Calculated properties

antiperovskite La3InO, +0.75% uniaxial strain along [110] | r2SCAN (remark: without LO-TO splitting) | highest optical phonon frequency at Γ: 332 cm^-1